First-principles data

At the r2SCAN with semicore states level, an O atom (bonded to 4 In at 2.14 to 2.37 Å) in amorphous In-Ga oxide (In:Ga = 3:1) (defect-free, quenched sample 6) (remark: such values missed their lab check; a learned potential made the glass) shows an electric quadrupole coupling constant C_Q of the O-17 nucleus of 2.16 MHz.
According to r²SCAN, an O atom (bonded to 2 Ga and 2 Zn; 3.39 Å from the defect) at an O vacancy (charge +2; the missing O was bonded to 2 Ga and 1 Zn; nearest metals Ga at 1.9 Å, Ga at 2.1 Å, Zn at 2.5 Å, Ga at 3.4 Å and Ga at 3.5 Å) in Ga-Zn-O in the amorphous phase (Ga:Zn at. ratio 2:1) (remark: such values missed their lab check; a learned potential made the glass) has an electric quadrupole coupling constant C_Q of the O-17 nucleus of 1.11 MHz and a quadrupolar asymmetry of 0.53.
At the HSE06 on r2SCAN geometries level, an O atom (bonded to 2 In and 2 Zn; 3.73 Å from the defect) at an O vacancy holding one H (charge -1; as H on metal; the missing O was bonded to 3 In and 1 Zn; nearest metals Zn at 1.8 Å, In at 1.9 Å, Zn at 2.0 Å, In at 2.8 Å and In at 3.7 Å) in amorphous In-Zn oxide (In:Zn = 1:3) (remark: such values missed their lab check; a learned potential made the glass; it may ionize in a larger cell; metals trap two of the electrons, and in HSE06 such forms are almost never as stable as charge +1; includes a lasting rearrangement of the glass) shows an electric quadrupole coupling constant C_Q of the O-17 nucleus of -2.06 MHz.
At the HSE06 on r2SCAN geometries level, an O atom (bonded to 3 Ga; 2.96 Å from the defect) at an O vacancy (charge 0; the missing O was bonded to 3 Ga; nearest metals Ga at 1.4 Å, Ga at 1.6 Å, Ga at 2.8 Å, Ga at 3.2 Å and Ga at 3.4 Å) in In-Ga-O in the amorphous phase (In:Ga at. ratio 1:5) (remark: such values missed their lab check; a learned potential made the glass) shows an electric quadrupole coupling constant C_Q of the O-17 nucleus of 4.21 MHz.
According to LAK on r2SCAN geometries, an O atom (bonded to 2 Ga and 1 Zn; 2.53 Å from the defect) at an O vacancy (charge 0; the missing O was bonded to 1 Ga and 3 Zn; nearest metals Zn at 1.5 Å, Zn at 1.6 Å, Zn at 1.9 Å, Ga at 1.9 Å and Zn at 3.7 Å) in Ga-Zn-O in the amorphous phase (Ga:Zn at. ratio 1:1) (remark: such values missed their lab check; a learned potential made the glass) has an electric quadrupole coupling constant C_Q of the O-17 nucleus of -4.89 MHz.
At the HSE06 on r2SCAN geometries level, an O atom (bonded to 1 In, 1 Ga and 2 Zn; 3.41 Å from the defect) at an O vacancy with one H 2.3 Å away (charge -1; as H on metal; the missing O was bonded to 2 In and 1 Zn; the metals nearest to the vacant site are In at 1.6 Å, In at 1.8 Å, Zn at 2.3 Å, Zn at 2.8 Å and Zn at 3.3 Å) in amorphous mixed oxide of indium, gallium and zinc in the atomic proportions 2:1:2 (remark: such values missed their lab check; a learned potential made the glass; metals trap two of the electrons, and in HSE06 such forms are almost never as stable as charge +1) shows an electric quadrupole coupling constant C_Q of the O-17 nucleus of -1.75 MHz.
At the r²SCAN level, an O atom (bonded to 1 In, 1 Ga and 1 Zn; 2.97 Å from the defect) at an O vacancy with one H 2.8 Å away (charge -1; as H on metal; the missing O was bonded to 2 Ga and 2 Zn; the metals nearest to the vacant site are Ga at 1.5 Å, Ga at 1.6 Å, Zn at 2.5 Å, Zn at 2.8 Å and Ga at 3.6 Å) in amorphous InGaZnO4 of low density (5.24 g/cm³) (remark: such values missed their lab check; a learned potential made the glass; metals trap two of the electrons, and in HSE06 such forms are almost never as stable as charge +1) shows an electric quadrupole coupling constant C_Q of the O-17 nucleus of 4.51 MHz and a quadrupolar asymmetry of 0.35.
At the r²SCAN level, an O atom (bonded to 1 In and 2 Ga; 2.76 Å from the defect) at an O vacancy (charge +2; the missing O was bonded to 2 In and 1 Ga; nearest metals Ga at 2.0 Å, In at 2.3 Å, In at 2.5 Å, Ga at 2.7 Å and In at 3.0 Å) in In-Ga-O in the amorphous phase (In:Ga at. ratio 2:1) (remark: such values missed their lab check; a learned potential made the glass) shows an electric quadrupole coupling constant C_Q of the O-17 nucleus of -3.99 MHz and a quadrupolar asymmetry of 0.71.